Calculated properties

[r2SCAN] monoclinic Ni2Pt8Ga [#12]: net magnetization = 0.26 T, DOS spin polarization at E_F = -22 %
[r2SCAN] monoclinic Fe2Co3Ir2 [#12]: net magnetization = 1.63 T, DOS spin polarization at E_F = -45 %
[r2SCAN] tetragonal Nb2CoRu5B2 [#127]: net magnetization = 0.33 T, DOS spin polarization at E_F = 10 %
[r2SCAN+U+rVV10] Tl6MnCl8 [Fm-3m]: net magnetization = 0.12 T
[r2SCAN] tetragonal Hf5Fe3 [#123]: net magnetization = 0.32 T, DOS spin polarization at E_F = -13 %
[r2SCAN+rVV10] triclinic Ag(AsF6)2 [#2]: net magnetization = 0.062 T
[r2SCAN] tetragonal Ti2Fe2Ir2ZnAl [#115]: net magnetization = 0.14 T, DOS spin polarization at E_F = 7 %
[r2SCAN+U] Ba5Co5O14 [C2]: net magnetization = 0.32 T
[r2SCAN+rVV10] monoclinic K3Gd3P4S16 [#15]: net magnetization = 0.37 T
[r2SCAN+U] rhombohedral Tl2NiRh3F12 [#166]: net magnetization = 0.041 T, DOS spin polarization at E_F = -100 %
[r2SCAN] AgMnSe2 [P-3m1]: net magnetization = 0.57 T, DOS spin polarization at E_F = 100 %
[r2SCAN+U] monoclinic K2MgPuCl6 [#14]: net magnetization = 0.25 T